{"compound": "α-AlF3(01-12) at the pentacoordinated surface site", "system": "reaction Al* + 3 F* + 2 Hhfac(g) → Al vacancy + AlF(hfac)2(g) + 2 HF(g) at a top Al atom (originally bonded to 5 F), lateral cell area of 1.92 nm²", "method": "ωB97M-V//r²SCAN+rVV10", "remark": "r2SCAN+rVV10 missed its lab check on which materials etch", "overall reaction energy, normalized per atom removed [eV]": 4.38}